Simulation summary

AgZn2InS4 (I-4) by r2SCAN+rVV10 → enthalpy of formation -0.75 eV atom⁻¹
nickeline (NiAs) (P63/mmc), (10-12) surface, no spin by r²SCAN → electron work function 5.05 eV